1. gas-phase dissociative electron attachment e⁻ + C5Me5 → C10H14⁻ (SMILES C=C1C(C)=C(C)C(C)=C1C) + H, parent molecule: pentamethylcyclopentadienyl radical: ωB97M-V//ωB97X-D3(BJ) (remark: not checked against measurements) thermochemical threshold energy at 0 K 2.04 eV
2. the gas-phase dissociative electron attachment e⁻ + AlMe(O2CH) → Al(O2CH) + CH3⁻: CCSD(T)//ωB97X-D3(BJ) (remark: not checked against measurements) thermochemical threshold energy at 0 K 1.77 eV
3. gas-phase dissociative ionization e⁻ + WOCl4(PMe3) → WOCl4 + PMe3⁺ + 2 e⁻: B2GP-PLYP-D3(BJ)//ωB97X-D3(BJ) (remark: not checked against measurements) thermochemical threshold energy at 0 K 8.99 eV
4. gas-phase negative ion formation via e⁻ + SbClBr → SbCl + Br⁻: CCSD(T)//ωB97X-D3(BJ) (remark: not checked against measurements) thermochemical threshold energy at 0 K -0.66 eV
5. the gas-phase dissociative electron attachment e⁻ + Zr(iPr)Cl3 → ZrCl3 + iPr⁻: B2GP-PLYP-D3(BJ)//ωB97X-D3(BJ) (remark: not checked against measurements) thermochemical threshold energy at 0 K 3.09 eV
6. dissociative electron capture by gaseous CoHF to give CoF⁻ and atomic hydrogen: B2GP-PLYP-D3(BJ)//ωB97X-D3(BJ) (remark: not checked against measurements) thermochemical threshold energy at 0 K 1.50 eV
7. gas-phase ion-pair process e⁻ + Si(NH2)3 → Si(NH2)2⁺ + NH2⁻ + e⁻: PBE0-D3(BJ)//ωB97X-D3(BJ) (remark: not checked against measurements) thermochemical threshold energy at 0 K 10.02 eV
8. the gas-phase dissociative electron attachment e⁻ + TiCl2(OH) → TiCl(OH) + Cl⁻: PBE0-D3(BJ)//ωB97X-D3(BJ) (remark: not checked against measurements) thermochemical threshold energy at 0 K 1.15 eV
9. gas-phase dissociative ionization e⁻ + GeCl3(dmp) → GeCl2(dmp)⁺ + Cl + 2 e⁻, dmp: 3-dimethylaminopropyl: r2SCAN-D4//ωB97X-D3(BJ) (remark: not checked against measurements) thermochemical threshold energy at 0 K 9.12 eV
10. gas-phase ion-pair formation e⁻ + AlMe(OSiH3) → AlMe⁺ + SiH3O⁻ + e⁻: CCSD(T)//ωB97X-D3(BJ) (remark: not checked against measurements) thermochemical threshold energy at 0 K 8.88 eV
11. the gas-phase ion-pair formation e⁻ + CoH(CO)3 → CoH(CO)2⁻ + CO⁺ + e⁻: PBE0-D3(BJ)//ωB97X-D3(BJ) (remark: not checked against measurements; the double hybrid and the other functionals disagree) thermochemical threshold energy at 0 K 14.05 eV
12. the gas-phase dissociative electron attachment e⁻ + ZnEt(SMe) → Zn(SMe)⁻ + C2H5: r2SCAN-D4//ωB97X-D3(BJ) (remark: not checked against measurements) thermochemical threshold energy at 0 K 1.04 eV